Simulation summary

crystal & case & method & remark & average bond length for the stretching mode [Å] \\
\hline
SiO2(101) (α-cristobalite, 4.9 single silanols/nm²) & band of the Si-O stretch of OH bonded to Si (the lower in wavenumber of 2 such; 2 modes per cell) at the reacting site after the step O-H* + Mo(NMe2)4 → O-Mo(NMe2)3* + HNMe2, 1.6 nm² cell & DFT (PBEsol) & the product may have lower forms & 1.639 \\